Calculated properties

CrTiSi3C5 in P3m1, +0.5% biaxial strain in the (0001) plane | DFT (PBEsol) (remark: without LO-TO splitting) | top optical phonon 808 cm⁻¹
BaLaAg2Zn2 in P-3m1 | PET-OMAD-S (machine-learned potential) | lowest optical phonon at the zone centre (negative if imaginary) 51.29 cm⁻¹